First-principles data

Q: What does MACE-MPA-0 (machine-learned potential) give for a Mo_Nb center (next to 2 As and 4 P) in NbTaAsP (No. 1) (1 out of 12)?
A: The ΔE_sub is 1.0 eV.